With r²SCAN, we obtain for Pd diffusion along the Cu(111)/N-terminated TiN(111) coincidence interface (surface cell ratio 4:3, misorientation 30°, ε1 = -2.4% and ε2 = -2.4% in TiN) (remark: this method missed its lab check; an idealized interface) an energy of substitutional Pd relative to the lowest-energy Pd configuration there of 0.00 eV and a relative energy of the substitutional Pd–vacancy pair on Cu sites, referenced to the most stable Pd state there of 0.25 eV.